{"formula": "Nb2V3Si", "sg": "P63/mmc", "xc": "DFT (r2SCAN)", "nearest neighbours (V–V) [Å]": 2.40, "nearest neighbours (V–Si) [Å]": 2.56, "nearest neighbours (Nb–Si) [Å]": 2.87}